Relaxed structures from a DFT study of Te on P's site at the P core of the 90° Shockley partial in InP (F-43m)

They can include metastable forms and reference structures, such as a clean host or a free molecule. Learned potentials proposed many of the starting structures, and made any amorphous part.

The defect in the dipole's cell (In288P287Te, charge +1), relaxed in r2SCAN:
576
Lattice="20.4103 -20.5032 0.021 22.9027 20.5032 -0.0398 0 0 16.707" pbc="T T T"
P 11.418 -10.662 0.022
P 21.133 -7.264 0.001
P 28.297 -7.277 0.009
In 30.688 -6.452 0.035
In 8.952 -6.363 0.016
In 23.539 -6.403 0.001
P 37.712 -3.934 0.019
P 8.851 -3.81 0.014
P 23.673 -3.84 -0.003
In 3.966 -2.977 0.006
In 26.066 -2.957 0.004
In 1.109 0.428 0.003
In 8.183 0.402 0.034
P 36.878 2.938 -0.007
P 22.071 2.991 -0.013
In 17.376 3.897 -0.006
In 24.483 3.873 -0.014
P 17.443 6.441 0.005
P 24.599 6.425 -0.007
P 31.883 6.372 0.041
In 19.833 7.281 -0.005
In 27.017 7.276 -0.001
In 34.309 7.261 -0.006
P 12.663 9.761 0.007
P 19.843 9.832 0.005
P 27.053 9.834 -0.006
In 15.05 10.617 0.036
In 22.238 10.695 -0.009
In 29.473 10.692 0.008
P 22.185 13.252 -0.013
P 29.44 13.252 -0.014
In 17.399 14.019 0.003
In 24.59 14.108 -0.02
In 19.656 17.496 -0.024
P 30.805 -3.878 0.051
P 3.532 -0.44 0.066
In 31.869 3.798 0.118
P 15.009 13.17 0.093
In 14.544 0.588 0.193
In 33.202 -3.063 0.31
P 33.939 -0.6 0.913
In 12.054 0.589 1.462
P 36.011 -0.624 1.749
P 12.751 -3.719 1.926
In 12.672 -6.296 2.028
P 30.054 -0.494 2.009
In 25.38 0.453 1.992
In 40.851 0.452 2.041
P 11.426 3.033 2.012
In 6.754 3.892 2.031
In 13.79 3.928 2.049
In 9.064 7.271 2.029
P 22.841 20.058 2.047
P 17.623 -17.505 2.09
In 20.036 -16.647 2.094
P 19.911 -14.094 2.092
P 27.081 -14.063 2.065
In 15.032 -13.262 2.098
In 22.318 -13.243 2.09
P 15.035 -10.684 2.093
P 22.283 -10.685 2.087
P 29.448 -10.687 2.077
In 31.858 -9.913 2.092
In 10.216 -9.756 2.116
In 17.462 -9.823 2.094
In 24.681 -9.825 2.088
P 31.85 -7.37 2.095
P 17.515 -7.257 2.098
P 24.716 -7.268 2.085
P 10.232 -7.173 2.102
In 19.939 -6.404 2.091
In 27.111 -6.423 2.091
P 27.225 -3.862 2.073
P 5.223 -3.813 2.106
P 20.089 -3.844 2.096
In 36.524 -3.137 2.112
In 22.507 -2.964 2.082
In 29.617 -3.032 2.115
In 7.647 -2.913 2.14
In 15.276 -2.93 2.055
P 15.907 -0.445 2.114
P 22.944 -0.426 2.055
In 4.783 0.43 2.131
In 18.276 0.425 2.104
P 4.39 2.977 2.07
P 18.508 2.981 2.081
P 25.707 2.998 2.06
In 35.55 3.729 2.081
In 28.155 3.844 2.076
In 20.897 3.855 2.081
P 35.508 6.323 2.069
P 21.006 6.412 2.085
P 28.241 6.406 2.082
P 13.847 6.462 2.088
In 16.248 7.257 2.095
In 23.404 7.284 2.083
In 30.675 7.252 2.133
P 16.25 9.804 2.12
P 23.438 9.842 2.082
P 30.706 9.829 2.097
In 18.641 10.658 2.097
In 25.847 10.706 2.081
P 18.589 13.211 2.1
P 25.812 13.265 2.072
In 20.975 14.086 2.079
In 28.229 14.132 2.077
P 20.845 16.642 2.064
In 23.232 17.514 2.052
In 34.229 -6.542 2.226
P 7.236 -0.376 2.252
P 33.034 2.894 2.253
P 34.175 -4.001 2.42
In 32.353 0.432 2.659
P 12.32 -0.422 3.853
In 28.824 0.443 4.035
In 37.095 0.434 3.998
In 11.644 -2.885 4.087
P 26.445 -0.437 4.126
P 39.567 -0.437 4.058
P 14.928 2.962 4.119
P 7.875 3.104 4.141
In 39.292 3.844 4.131
In 10.267 3.932 4.11
P 10.257 6.476 4.118
P 24.441 16.651 4.144
In 19.645 17.528 4.137
P 21.227 -17.518 4.181
In 23.628 -16.662 4.183
P 16.276 -14.102 4.179
P 23.504 -14.107 4.178
In 25.899 -13.257 4.171
In 18.697 -13.246 4.178
P 11.421 -10.675 4.194
P 18.675 -10.687 4.176
P 25.851 -10.702 4.173
In 28.246 -9.881 4.168
In 13.834 -9.764 4.172
In 21.088 -9.833 4.175
P 21.135 -7.273 4.173
P 28.248 -7.335 4.173
P 13.859 -7.182 4.15
In 30.66 -6.605 4.189
In 16.309 -6.365 4.181
In 23.536 -6.403 4.169
In 9.032 -6.232 4.194
P 30.655 -4.079 4.158
P 37.709 -3.904 4.211
P 16.424 -3.803 4.187
P 23.679 -3.846 4.163
P 9.066 -3.628 4.199
In 3.942 -2.987 4.185
In 18.886 -2.963 4.174
In 26.08 -2.982 4.156
P 3.537 -0.446 4.174
P 19.36 -0.434 4.232
In 1.135 0.435 4.151
In 14.717 0.391 4.192
In 21.786 0.441 4.174
P 22.086 2.99 4.163
P 29.355 2.958 4.18
P 36.851 2.975 4.15
In 17.313 3.827 4.162
In 24.499 3.864 4.152
P 17.412 6.386 4.181
P 24.616 6.424 4.163
P 31.879 6.361 4.244
In 19.805 7.247 4.173
In 34.311 7.244 4.163
In 12.655 7.278 4.169
In 27.03 7.297 4.164
P 12.644 9.821 4.176
P 19.832 9.804 4.179
P 27.079 9.861 4.164
In 15.053 10.609 4.213
In 22.226 10.678 4.172
In 29.502 10.742 4.175
P 22.177 13.235 4.166
P 29.51 13.32 4.159
In 17.397 14.042 4.193
In 24.579 14.097 4.159
In 31.848 3.787 4.332
P 15.028 13.152 4.268
In 8.359 0.585 4.38
In 32.934 -3.118 4.496
P 32.252 -0.63 5.128
In 10.845 0.583 5.65
P 30.171 -0.626 5.942
P 36.124 -0.499 6.139
In 40.823 0.436 6.149
P 20.092 -3.849 6.249
In 29.575 -3.121 6.2
In 22.506 -2.972 6.244
In 25.351 0.468 6.239
P 11.432 3.032 6.173
In 13.824 3.843 6.219
In 20.888 3.841 6.248
In 28.119 3.88 6.232
P 13.841 6.4 6.232
In 9.066 7.266 6.218
P 25.803 13.247 6.245
In 28.218 14.109 6.241
P 20.839 16.653 6.227
In 23.228 17.525 6.228
P 22.85 20.074 6.194
P 17.6 -17.516 6.262
In 20.02 -16.66 6.267
P 19.9 -14.103 6.269
P 27.08 -14.069 6.273
In 22.309 -13.253 6.267
In 15.074 -13.218 6.268
P 15.052 -10.653 6.256
P 22.274 -10.694 6.266
P 29.449 -10.687 6.258
In 31.852 -9.889 6.285
In 10.219 -9.76 6.281
In 17.478 -9.813 6.262
In 24.672 -9.834 6.257
P 17.527 -7.255 6.255
P 24.701 -7.278 6.26
P 31.847 -7.343 6.302
P 10.232 -7.176 6.279
In 27.098 -6.452 6.255
In 19.947 -6.404 6.259
In 12.672 -6.298 6.263
P 27.185 -3.896 6.255
P 5.203 -3.843 6.264
P 12.741 -3.715 6.269
In 36.513 -3.046 6.278
In 7.614 -2.92 6.264
In 15.245 -2.915 6.3
P 6.991 -0.433 6.313
P 22.95 -0.437 6.258
In 4.623 0.424 6.297
In 18.119 0.43 6.307
P 4.38 2.982 6.257
P 18.485 2.975 6.255
P 25.688 3.01 6.25
In 6.755 3.883 6.256
In 35.641 3.854 6.278
P 21.002 6.401 6.259
P 28.23 6.433 6.258
P 35.557 6.41 6.254
In 16.232 7.239 6.27
In 23.403 7.27 6.251
In 30.663 7.279 6.306
P 16.245 9.792 6.297
P 23.435 9.829 6.257
P 30.702 9.849 6.271
In 18.638 10.644 6.266
In 25.845 10.689 6.253
P 18.595 13.197 6.269
In 20.975 14.094 6.251
In 34.238 -6.532 6.37
P 15.661 -0.38 6.416
P 33.219 2.95 6.43
P 34.195 -3.986 6.492
In 33.85 0.479 6.813
P 10.573 -0.437 8.027
In 37.364 0.409 8.171
In 29.108 0.485 8.153
In 25.891 -13.21 8.345
P 25.868 -10.657 8.347
In 28.273 -9.84 8.343
P 28.295 -7.277 8.343
P 13.894 -7.228 8.328
In 16.334 -6.395 8.349
In 23.536 -6.404 8.348
P 30.799 -3.872 8.308
P 37.703 -3.932 8.349
P 16.483 -3.843 8.345
P 23.662 -3.841 8.338
In 18.924 -2.985 8.349
In 26.049 -2.954 8.309
In 11.27 -2.904 8.259
P 19.364 -0.453 8.344
P 39.746 -0.453 8.281
P 26.638 -0.431 8.253
In 21.763 0.443 8.326
P 36.877 2.939 8.345
P 7.931 2.978 8.321
P 22.072 2.99 8.341
P 29.386 3.012 8.299
P 15.003 3.1 8.334
In 10.292 3.883 8.273
In 17.377 3.897 8.347
In 24.485 3.872 8.337
In 39.294 3.857 8.324
P 10.254 6.433 8.298
P 24.6 6.425 8.347
In 12.661 7.22 8.318
In 19.834 7.281 8.349
In 34.309 7.261 8.346
P 12.662 9.763 8.319
P 27.053 9.834 8.348
In 22.239 10.695 8.345
P 22.185 13.252 8.34
P 29.441 13.252 8.339
In 24.589 14.108 8.333
P 24.456 16.663 8.316
In 19.649 17.496 8.322
P 21.215 -17.521 8.357
In 23.614 -16.661 8.361
P 16.278 -14.089 8.361
P 23.507 -14.101 8.356
In 18.7 -13.237 8.359
P 11.418 -10.662 8.376
P 18.671 -10.677 8.356
In 13.844 -9.796 8.352
In 21.085 -9.826 8.353
P 21.131 -7.265 8.354
In 8.952 -6.363 8.369
In 30.685 -6.446 8.369
P 8.851 -3.81 8.368
In 3.966 -2.977 8.36
P 3.531 -0.44 8.419
In 1.109 0.428 8.356
In 8.183 0.403 8.387
P 17.444 6.441 8.357
P 31.884 6.372 8.392
In 27.017 7.276 8.352
P 19.844 9.832 8.358
In 15.049 10.62 8.385
In 29.473 10.692 8.362
P 15.006 13.174 8.445
In 17.397 14.022 8.352
In 14.544 0.588 8.547
In 31.867 3.798 8.46
In 33.194 -3.065 8.638
P 33.94 -0.606 9.25
In 12.054 0.59 9.815
P 36.008 -0.625 10.101
In 29.478 -2.9 10.193
P 12.753 -3.718 10.28
P 30.034 -0.424 10.337
In 25.38 0.455 10.335
P 17.622 -17.505 10.443
In 20.035 -16.648 10.447
P 19.909 -14.094 10.445
P 27.078 -14.067 10.418
In 22.316 -13.244 10.442
P 15.036 -10.684 10.446
P 22.28 -10.686 10.439
P 29.448 -10.692 10.428
In 31.874 -9.96 10.417
In 17.463 -9.823 10.447
In 24.677 -9.827 10.436
P 31.87 -7.411 10.409
P 24.717 -7.267 10.437
In 19.941 -6.404 10.445
In 27.116 -6.435 10.418
In 12.673 -6.295 10.382
P 27.17 -3.863 10.406
P 20.095 -3.844 10.45
In 36.538 -3.136 10.448
In 22.513 -2.963 10.433
In 15.277 -2.929 10.41
P 22.947 -0.426 10.409
In 40.849 0.451 10.393
P 4.388 2.974 10.423
P 11.425 3.034 10.365
P 18.508 2.981 10.435
P 25.708 2.998 10.413
In 35.552 3.731 10.432
In 28.157 3.841 10.422
In 6.753 3.888 10.383
In 13.788 3.931 10.399
In 20.897 3.855 10.435
P 35.508 6.324 10.422
P 21.006 6.411 10.439
P 28.243 6.403 10.434
P 13.843 6.466 10.433
In 9.062 7.264 10.38
In 16.247 7.255 10.445
In 23.404 7.284 10.437
P 23.438 9.842 10.437
In 18.639 10.658 10.448
In 25.847 10.704 10.436
P 18.588 13.213 10.449
P 25.812 13.263 10.426
In 20.975 14.086 10.431
In 28.229 14.131 10.431
P 20.839 16.642 10.413
In 23.228 17.512 10.404
P 22.839 20.057 10.399
In 15.032 -13.261 10.451
In 10.216 -9.756 10.469
P 17.517 -7.257 10.452
P 10.232 -7.173 10.456
P 5.222 -3.814 10.46
In 7.647 -2.914 10.494
P 15.907 -0.444 10.469
In 4.782 0.428 10.484
In 18.277 0.425 10.459
In 30.676 7.25 10.485
P 16.248 9.803 10.469
P 30.707 9.828 10.45
In 34.24 -6.551 10.589
P 7.235 -0.377 10.605
P 33.032 2.902 10.603
P 34.183 -3.999 10.754
In 32.363 0.439 10.983
P 12.32 -0.421 12.206
In 11.644 -2.885 12.44
P 39.567 -0.438 12.411
In 37.095 0.433 12.354
In 28.814 0.455 12.395
P 21.222 -17.522 12.534
In 23.624 -16.669 12.536
P 16.276 -14.102 12.533
P 23.495 -14.116 12.532
In 25.89 -13.276 12.525
In 18.698 -13.246 12.532
P 11.421 -10.674 12.548
P 18.676 -10.686 12.53
P 25.825 -10.723 12.526
In 28.219 -9.93 12.521
In 13.835 -9.763 12.525
In 21.089 -9.832 12.529
P 28.2 -7.377 12.526
P 21.14 -7.272 12.527
P 13.861 -7.181 12.504
In 30.66 -6.94 12.546
In 16.31 -6.364 12.535
In 23.541 -6.403 12.524
In 9.031 -6.233 12.547
Te 30.615 -4.114 12.48
P 16.43 -3.802 12.542
P 23.686 -3.845 12.518
In 3.94 -2.989 12.538
In 18.893 -2.964 12.53
In 26.078 -2.962 12.516
P 3.536 -0.448 12.528
P 26.441 -0.425 12.482
In 1.134 0.432 12.504
In 14.716 0.395 12.545
In 21.789 0.44 12.528
P 14.925 2.967 12.472
P 22.087 2.99 12.517
P 29.355 2.963 12.535
P 36.849 2.974 12.504
P 7.874 3.102 12.494
In 17.311 3.827 12.515
In 39.292 3.843 12.484
In 10.266 3.929 12.463
In 24.5 3.863 12.506
P 17.409 6.387 12.533
P 24.617 6.423 12.517
P 10.256 6.474 12.471
In 19.803 7.248 12.526
In 34.312 7.245 12.517
In 12.656 7.27 12.522
In 27.033 7.291 12.519
P 12.643 9.814 12.528
P 19.83 9.804 12.532
P 27.08 9.857 12.518
In 22.224 10.678 12.525
In 29.502 10.74 12.529
P 22.175 13.235 12.519
P 29.51 13.319 12.513
In 17.407 14.044 12.545
In 24.578 14.096 12.512
P 24.438 16.65 12.496
In 19.644 17.526 12.49
P 37.704 -3.903 12.562
P 9.066 -3.629 12.552
P 19.363 -0.434 12.586
P 31.88 6.362 12.598
In 15.054 10.596 12.566
P 15.039 13.142 12.621
In 8.359 0.583 12.733
In 31.85 3.788 12.688
In 33.135 -2.997 12.865
P 32.265 -0.589 13.483
In 10.844 0.583 14.004
P 30.187 -0.583 14.309
P 36.122 -0.506 14.493
In 40.823 0.436 14.502
P 11.431 3.033 14.528
P 22.85 20.073 14.548
P 17.599 -17.517 14.616
In 20.019 -16.661 14.621
P 19.899 -14.104 14.623
P 27.078 -14.073 14.627
In 22.308 -13.253 14.622
In 15.075 -13.216 14.622
P 15.053 -10.652 14.609
P 22.272 -10.693 14.621
P 29.448 -10.693 14.613
In 10.218 -9.761 14.635
In 17.48 -9.812 14.616
In 24.669 -9.834 14.616
P 17.53 -7.254 14.608
P 24.707 -7.275 14.615
P 10.232 -7.176 14.632
In 27.108 -6.458 14.635
In 19.951 -6.403 14.613
In 12.672 -6.298 14.616
P 27.165 -3.893 14.623
P 5.202 -3.843 14.617
P 20.102 -3.848 14.605
P 12.741 -3.715 14.622
In 22.519 -2.972 14.607
In 7.614 -2.921 14.617
P 22.952 -0.436 14.614
In 25.35 0.472 14.603
P 4.378 2.98 14.611
P 18.485 2.976 14.608
P 25.688 3.011 14.606
In 13.822 3.846 14.575
In 20.888 3.841 14.601
In 6.754 3.878 14.61
In 28.121 3.872 14.596
In 35.645 3.858 14.633
P 13.838 6.404 14.593
P 21.001 6.401 14.611
P 28.232 6.426 14.615
P 35.558 6.413 14.608
In 16.231 7.237 14.625
In 9.063 7.258 14.574
In 23.402 7.27 14.604
P 23.434 9.829 14.61
P 30.702 9.847 14.624
In 18.638 10.644 14.62
In 25.844 10.688 14.606
P 18.597 13.197 14.624
P 25.803 13.246 14.598
In 20.977 14.094 14.605
In 28.218 14.108 14.594
P 20.836 16.653 14.581
In 23.226 17.524 14.581
In 31.868 -9.941 14.667
P 31.867 -7.39 14.694
In 34.253 -6.547 14.717
In 36.542 -3.051 14.654
In 15.246 -2.913 14.652
P 6.991 -0.434 14.667
In 4.622 0.422 14.65
In 18.119 0.431 14.659
In 30.663 7.277 14.662
P 16.244 9.789 14.653
In 29.496 -3.001 14.794
P 15.66 -0.378 14.769
P 33.221 2.957 14.789
P 34.22 -3.998 14.878
In 33.863 0.496 15.197
P 10.573 -0.438 16.381
In 37.367 0.408 16.526
In 11.269 -2.904 16.612
P 39.749 -0.453 16.634
P 26.639 -0.432 16.612
In 29.109 0.476 16.578
In 10.292 3.883 16.628
P 21.216 -17.521 16.711
In 23.614 -16.661 16.715
P 16.279 -14.089 16.715
P 23.507 -14.101 16.71
In 18.7 -13.237 16.714
In 25.891 -13.209 16.7
P 18.672 -10.677 16.711
P 25.868 -10.657 16.703
In 13.844 -9.796 16.705
In 21.085 -9.825 16.71
In 28.273 -9.839 16.7
P 13.894 -7.228 16.68
In 16.334 -6.395 16.702
P 16.483 -3.843 16.696
In 18.924 -2.985 16.701
P 19.363 -0.452 16.696
In 21.762 0.444 16.681
P 7.931 2.978 16.676
P 29.388 3.003 16.667
P 15.003 3.1 16.688
In 39.295 3.857 16.679
P 10.254 6.432 16.656
In 12.661 7.219 16.687
P 24.456 16.664 16.669
